DFT results

Co3Al3Si4 (space group Im-3m) was studied in r2SCAN, where its phonon-limited resistivity at 300 K along the best direction in r2SCAN, with any correction for spin-orbit coupling equals 30.43 μΩ cm.
Within r2SCAN, YCo2B2 (space group I4/mmm) (spin-orbit: if heavy) is found to have a phonon-limited resistivity at 300 K along the best direction in r2SCAN, with any correction for spin-orbit coupling of 9.51 μΩ cm, a ratio of the highest to the lowest resistivity by direction in r2SCAN, with any correction for spin-orbit coupling of 1.55, a phonon-limited resistivity at 77 K by Ziman's formula in r2SCAN, with any correction for spin-orbit coupling of 1.10 μΩ cm, a rise of the phonon-limited resistivity with temperature at 300 K in r2SCAN, with any correction for spin-orbit coupling of 0.441 % per K, a Drude lifetime of the electrons at 300 K in r2SCAN, with any correction for spin-orbit coupling of 20.9 fs and a plasma energy in r2SCAN, with any correction for spin-orbit coupling of 4.34 eV.
Within r2SCAN, L21 AlCu2Sc (spin-orbit: if heavy) is found to have a phonon-limited resistivity at 300 K along the best direction in r2SCAN, with any correction for spin-orbit coupling of 13.41 μΩ cm, a ratio of the highest to the lowest resistivity by direction in r2SCAN, with any correction for spin-orbit coupling of 1.00, a phonon-limited resistivity at 77 K by Ziman's formula in r2SCAN, with any correction for spin-orbit coupling of 2.16 μΩ cm, a rise of the phonon-limited resistivity with temperature at 300 K in r2SCAN, with any correction for spin-orbit coupling of 0.366 % per K, a Drude lifetime of the electrons at 300 K in r2SCAN, with any correction for spin-orbit coupling of 13.7 fs and a plasma energy in r2SCAN, with any correction for spin-orbit coupling of 5.16 eV.
L12 Ga3Sc (space group Pm-3m) (spin-orbit: if heavy) was studied in r2SCAN, where its phonon-limited resistivity at 300 K along the best direction in r2SCAN, with any correction for spin-orbit coupling equals 12.63 μΩ cm, its ratio of the highest to the lowest resistivity by direction in r2SCAN, with any correction for spin-orbit coupling equals 1.00, its phonon-limited resistivity at 77 K by Ziman's formula equals 1.93 μΩ cm, its rise of the phonon-limited resistivity with temperature at 300 K in r2SCAN, with any correction for spin-orbit coupling equals 0.364 % per K, its Drude lifetime of the electrons at 300 K in r2SCAN, with any correction for spin-orbit coupling equals 7.6 fs and its plasma energy in r2SCAN, with any correction for spin-orbit coupling equals 7.13 eV.
zirconium beryllium boride (Zr3BeB5) (space group Amm2) was studied in r2SCAN, where its phonon-limited resistivity at 300 K along the best direction in r2SCAN, with any correction for spin-orbit coupling equals 8.41 μΩ cm.
scandium magnesium boride (ScMgB4) (space group Immm) (spin-orbit: if heavy) was studied in r2SCAN, where its phonon-limited resistivity at 300 K along the best direction in r2SCAN, with any correction for spin-orbit coupling equals 13.19 μΩ cm, its ratio of the highest to the lowest resistivity by direction in r2SCAN, with any correction for spin-orbit coupling equals 3.38, its phonon-limited resistivity at 77 K by Ziman's formula in r2SCAN, with any correction for spin-orbit coupling equals 0.55 μΩ cm, its rise of the phonon-limited resistivity with temperature at 300 K equals 0.576 % per K, its Drude lifetime of the electrons at 300 K in r2SCAN, with any correction for spin-orbit coupling equals 16.6 fs and its plasma energy in r2SCAN, with any correction for spin-orbit coupling equals 3.49 eV.
Within r2SCAN, strontium nitride (Sr3N) (space group R-3c) (spin-orbit: if heavy) is found to have a phonon-limited resistivity at 300 K along the best direction in r2SCAN, with any correction for spin-orbit coupling of 12.26 μΩ cm, a ratio of the highest to the lowest resistivity by direction in r2SCAN, with any correction for spin-orbit coupling of 2.40, a phonon-limited resistivity at 77 K by Ziman's formula of 3.83 μΩ cm, a rise of the phonon-limited resistivity with temperature at 300 K in r2SCAN, with any correction for spin-orbit coupling of 0.359 % per K, a Drude lifetime of the electrons at 300 K in r2SCAN, with any correction for spin-orbit coupling of 30.8 fs and a plasma energy in r2SCAN, with any correction for spin-orbit coupling of 2.82 eV.
Within r2SCAN, Zr2CBr2 (space group P-3m1) (spin-orbit: if heavy) is found to have a phonon-limited resistivity at 300 K along the best direction in r2SCAN, with any correction for spin-orbit coupling of 35.05 μΩ cm, a ratio of the highest to the lowest resistivity by direction in r2SCAN, with any correction for spin-orbit coupling of 207.60, a phonon-limited resistivity at 77 K by Ziman's formula in r2SCAN, with any correction for spin-orbit coupling of 5.56 μΩ cm, a rise of the phonon-limited resistivity with temperature at 300 K in r2SCAN, with any correction for spin-orbit coupling of 0.418 % per K, a Drude lifetime of the electrons at 300 K in r2SCAN, with any correction for spin-orbit coupling of 22.7 fs and a plasma energy in r2SCAN, with any correction for spin-orbit coupling of 2.03 eV.